harmonic transition-state theory on rev-vdW-DF2 gives dissociation of adsorbed N2H4 into 2 adsorbed NH2 on Mo(321) at a Br precoverage of 6.3 nm⁻² (1.11 nm² cell) (remark: this method missed its lab check on clean surfaces' barriers; any barrier to entering the layer is left out) a log10 of the reactive sticking coefficient at 300 °C, neglecting site blocking by the layer of 0.0.